Simulation summary

a-Si3N4 with NH2 and NH surface densities of 4.3 and 4.3 nm⁻², band of the Si-N stretch of NH2 bonded to Si (mixed with the motion of the slab's own bonds; 6 modes per cell), 1.2 nm² cell
functional: rev-vdW-DF2
remark: one small patch, and a learned potential made the glass
mean length of the stretching bonds: 1.744 Å

Si–N bond cleavage in the silicon nitride cluster model Si(NHSiH3)2F-NHSiH3 by HF with H3PO4 in aqueous solution, 3 further explicit waters, etchant at 1 mol/L, its parts already together, associative path
functional: PBE0-D3(BJ)/SMD//B3LYP-D4
remark: this method missed its lab check
Gibbs energy of the first intermediate relative to the separated reactants (adduct, 25 °C): -7.9 kJ/mol
Gibbs energy of the second transition state relative to the separated reactants (H transfer, 25 °C): -1.2 kJ/mol

α-Ga2O3 (R-3c) with H on 2.08% of the O sites (1.3×10²¹ cm⁻³), periodic array of neutral dopants, at the undoped r2SCAN lattice, no spin-orbit coupling
functional: LAK on r2SCAN geometries
remark: not checked against measurements
Fermi level above the conduction band edge (undoped host with as many electrons in rigid bands): 1.258 eV
density of states at the Fermi level (undoped host with as many electrons in rigid bands): 2e+21 per eV per cm³

HfN [No. 225], unsupported (111) film with a thickness of 2.99 nm, made, 23 atomic layers, both faces Hf-terminated, 300 K, current along [1-21]
functional: r2SCAN
remark: not checked against measurements; a slightly lower magnetic state may exist
ratio to the bulk's conductivity (at the same constant relaxation time): 0.326

interfacial N dangling bond backed by three Ga, with H added, in Si3N4/GaN(1-100), 1.1 Å into the GaN from interface 2
functional: HISS
remark: one site in one model; shallow levels aren't counted; a lower structure may be missing
stable charge across the gap of GaN: 0.00 e

surface reaction Si3H8* → SiH3SiHSiH3* + H* on the silicon-terminated (111) face of C54-phase TiSi2 at an initial N(CH3)2 coverage of 3.7 per nm², 1.36 nm² cell
functional: optB88-vdW//rev-vdW-DF2
remark: the same calculation in rev-vdW-DF2 missed its lab check on clean surfaces' barriers; the layer rearranges into a higher form than its reference, and a lower one may exist; any barrier to entering the layer is left out
energy of the transition state relative to the gas-phase reactant: 0.07 eV

alpha-Al2O3 [R-3c], C on O's site next to Mg on Al's site, charge -1, spin 1, about C1 symmetry, nucleus: C with 3 Al at 1.90 to 2.07 Å and 1 Mg at 2.20 Å, part of the defect and with the most spin
functional: r2SCAN on HSE06 geometries
net spin on the atom (in its Voronoi cell): 1.476 electrons

TS3 of the aqueous SiF3-N(SiH3)2 + HF reaction (Si–N cleavage, cluster model of SiN_x), 6 further explicit waters, etchant at 1 mol/L, associative path; at this point: 2 H transfers
functional: B3LYP-D4/C-PCM
Si-N distance (bond to the leaving group): 1.840 Å
magnitude of the imaginary frequency: 462 cm-1

amorphous In-Zn-O with In:Zn = 1:2, In atom (bonded to 4 O and 1 H; to 5 O without the defect; 1.95 Å from the defect) at an O vacancy holding two H (charge +2; as one H on metal and a hydroxyl; the missing O was bonded to 2 In and 2 Zn; nearest metals Zn at 1.9 Å, In at 2.4 Å, Zn at 2.7 Å, In at 2.7 Å and Zn at 3.1 Å)
functional: HSE06 on r2SCAN geometries
remark: such values missed their lab check, which had only other elements; a learned potential made the glass
quadrupole coupling C_Q of ¹¹⁵In: 284 MHz

a shorted capacitor of polar (Pca21) Hf0.5Zr0.5O2 (001) between Si-ended CoSi2(001) electrodes, 8 cation planes thick, ordered alloy, fluorite-type CoSi2 strained to fit the film, abrupt single-domain model, polarization counted from cubic fluorite, with 1/2 O removed and 1/2 N added for each outermost cation at its top interface, polarized toward the top interface
functional: PBEsol with a finer k-mesh on r2SCAN+rVV10 geometries
remark: the same calculation in HSE06 missed its lab check; the electrode is strained by up to 5.1%
electron barrier (interface that the polarization points away from): 1.34 eV
electron barrier (interface that the polarization points toward): 1.79 eV
hole barrier (interface that the polarization points away from): 2.68 eV
hole barrier (interface that the polarization points toward): 2.23 eV

N atom adsorbed on the clean Ni(100) surface, coverage 1.04 per nm²
functional: rev-vdW-DF2
shortest bond from adsorbate N to surface Ni: 1.82 Å

reaction Mo(CH2CHCH2)Cp(CO)2* → Mo(cyclo[CCHCHCHCH])(CH2CHCH2)(CO)2* + H* on Mo(110) precovered with 4.6 O per nm², 1.75 nm² cell
functional: harmonic transition-state theory on optB88-vdW//rev-vdW-DF2
remark: the same calculation in rev-vdW-DF2 missed its lab check on clean surfaces' barriers; the barrier may be too high, as the path starts above the reactants' lowest state; may be too fast, as any rise to the separated fragments isn't counted
log10 of the forward rate constant in s⁻¹ (200 °C): -3.3
log10 of the forward rate constant in s⁻¹ (300 °C): -0.6
log10 of the forward rate constant in s⁻¹ (400 °C): 1.3

dissociation of adsorbed Si3H8 into SiH3SiHSiH3* and H* on Ni-terminated δ-Ni2Si(100) (lattice parameters b < a < c) bearing 5.7 Cl atoms per nm², 1.05 nm² cell
functional: optB88-vdW//rev-vdW-DF2
remark: the same calculation in rev-vdW-DF2 missed its lab check on clean surfaces' barriers; an adsorbed state may be short-lived; it may split as it lands
activation barrier from the adsorbed reactant: 0.41 eV

HfZrO4 [Pc], C on O's site next to interstitial H, on the O site with 2 Hf + 1 Zr neighbours at a mean 2.11 Å, net spin 1 μB at charge +2 and 0 μB at charge +1, in a metastable form at charge +1
functional: r2SCAN
remark: it has rearranged away from the named sites; one charge is never the lowest (negative U); such barriers missed their lab check, and real ones can be far lower
classical capture barrier from the configuration-coordinate curves (electron capture at charge +2): 0.92 eV
Marcus capture barrier (electron capture at charge +2): 0.78 eV

B1-phase GaN with Dy occupying 4.17% of cation sites, stress-free, one quasi-random Ga46Dy2N48 cell
functional: PBEsol
remark: not checked against measurements
lattice constant a: 4.257 Å

α-cristobalite SiO2(101) with 2.4 OSiMe3 and 2.4 OH per nm², Cl atom (bonded to Ta; Cl-Ta 2.26 Å) of intact adsorbed TaCl5, coverage 0.61 per nm²
functional: r2SCAN ΔSCF on r2SCAN+rVV10 geometries
remark: not checked against measurements; one of several forms of this termination
core-level Cl 2p3/2 binding-energy shift (relative to Cl bonded to Ta in gaseous TaCl5, a mean over 5 such atoms): -1.30 eV
initial-state part of the Cl 2p3/2 shift (relative to Cl bonded to Ta in gaseous TaCl5, a mean over 5 such atoms): -0.49 eV
final-state (screening) part of the Cl 2p3/2 shift (relative to Cl bonded to Ta in gaseous TaCl5, a mean over 5 such atoms): -0.81 eV